Calculated properties

| formula | space group | case | theory | result |
|---|---|---|---|---|
| Ag2CuPO4 | No. 1 | uniaxially strained by +0.8% along [001] | BEEF-vdW | electron band mass 0.91 m_0 |
| Cu2GeSSe2 | Cmc21 | - | PET-MAD-S 1.6 (machine-learned potential) | bulk modulus 66 GPa |
| PuSe2 | No. 129 | ε_biax = +1.5% in the (001) plane, all other strains zero | MACE-MPA-0 (machine-learned potential) | strain energy 5.610 meV atom⁻¹; mean biaxial stress (tension positive) 2.495 GPa |
| MnNi6Zn | No. 123 | - | PBEsol | a 4.976 angstrom; lattice parameter c 3.495 angstrom; mass density 9.065 g cm⁻³; ⟨dNN⟩ 2.474 angstrom |